Computed values

At the r2SCAN level, Rb2NaLiZn2Se4 (#21) shows a formation energy from the elements of -1.17 eV per atom.
At the RPA@r2SCAN level, ZrRuRh2B (#123) shows a formation energy from the elements of -0.64 eV per atom.
At the HSE06 level, Ba2PdCuSb2 (P-6m2) shows a formation energy from the elements of -0.98 eV per atom.
At the rSCAN level, PtSe (R3m) (remark: doubtful: it includes the strain energy of another functional's geometry) shows a formation energy from the elements of -0.17 eV per atom.
According to PET-MAD-S 1.6 (machine-learned potential), Na2CaSbH (#123) has a formation energy from the elements of -0.71 eV per atom.
At the PBEsol level, TaNb3Mo3Pt (Pmmm) shows a formation energy from the elements of -0.25 eV per atom.
According to r2SCAN, MgNi4Sb (F-43m) has a formation energy from the elements of -0.07 eV per atom.
According to PBEsol, CsNaH2 (#160) has a formation energy from the elements of -0.11 eV per atom.
At the PBEsol level, TiLi2 (P6/mmm) shows a formation energy from the elements of 0.39 eV per atom.
At the r2SCAN+SOC level, BaSbAs (#11) shows a formation energy from the elements of -0.95 eV per atom.
According to RPA@r2SCAN, Sr2GeSiN4 (#82) has a formation energy from the elements of -0.96 eV per atom.
According to vdW-DF-cx, AuGaTe2 (P1) has a formation energy from the elements of -0.04 eV per atom.
At the PBEsol level, La3YAg4Te8 (#1) shows a formation energy from the elements of -0.93 eV per atom.
At the SevenNet-0 (machine-learned potential) level, Pd6Au2CdAg3 (#107) shows a formation energy from the elements of -0.13 eV per atom.
At the PBEsol level, Hg4STe3 (C2/m) shows a formation energy from the elements of -0.05 eV per atom.
At the LDA level, Sc3CuGaAl2Ge2 (#38) (remark: doubtful: it includes the strain energy of another functional's geometry) shows a formation energy from the elements of -0.70 eV per atom.